Calculated properties

compound; system; functional; remark; shortest bond length from P to its first coordination sphere [Å]; maximum first-shell bond length around phosphorus [Å]
cristobalite-like boron phosphate; (110) in-plane biaxial strain of +1%; r2SCAN; doubtful; 1.528; 1.528